We ran at 1064 nm, r2SCAN carried to HSE06's gap by Miller's rule on KH2PO3S in #8 and found that its largest second-harmonic d coefficient for all-parallel polarisations at a fundamental wavelength of 1064 nm is 2.44 pm/V, its powder d_eff (λ = 1064 nm) is 1.32 pm/V, its nonlinear optical figure of merit d²/n³ for phase matching at 1064 nm is 0.387 pm²/V² and its effective nonlinear coefficient d_eff at 1064 nm in the optimum phase-matching direction is 1.23 pm/V.